Computed values

V₃Mo₄ in R3̄, Fe substituting for Mo (Fe_Mo) (next to 2 Mo and 6 V), 1 out of 16 by r2SCAN -> density of states within about 0.4 eV of the Fermi level 0.651 states/eV per atom
SrFeB(100) surface in P4/nmm, 9.2 Å thick layer by HSE06 -> density of states within about 0.2 eV of the Fermi level 0.329 states/eV per atom, spin polarisation near the Fermi level 12.08 %, largest spin moment on one atom 2.290 μB
B5PAs2Sb2 in Imm2 by vdW-DF2 -> calculated band gap 0.7 eV
Cr₃MnGa₂ in P4mm, Sn substituting for Ga (SnGa) (next to 6 Cr, 4 Ga and 4 Mn), 1 out of 8 by r2SCAN -> lattice constant a 2.929 Å, lattice constant c 8.583 Å, mean distance from the doped site to its 14 nearest neighbours 2.739 Å, change in volume per atom 2.065 %
ordered Cd₀.₅Hg₀.₅S₀.₂₅Se₀.₇₅ in Pm, Br substituting for S (BrS), 1 out of 4 by r2SCAN -> lattice constant a 7.095 Å, lattice constant b 4.360 Å, lattice constant c 7.537 Å, mean distance from the doped site to its 4 nearest neighbours 2.978 Å, change in volume per atom 3.001 %
rock-salt chromium mononitride(001) surface in Fm3̄m, 6.1 Å thick layer by rMS-RPBEl (remark: not the ground state) -> net magnetic moment 1.5 μB/atom
LaCO(010) surface in C2/m, 4.0 Å thick layer by PBEsol -> ionization energy 4.9 eV
CuNiO₂, (100) slab, thickness: approx. 7 Å, indexing: ordered cell, substitution: Ag for outermost Cu by r2SCAN -> density of states within about 0.2 eV of the Fermi level 0.459 states/eV per atom, spin polarisation near the Fermi level -50.87 %, largest spin moment on one atom 1.002 μB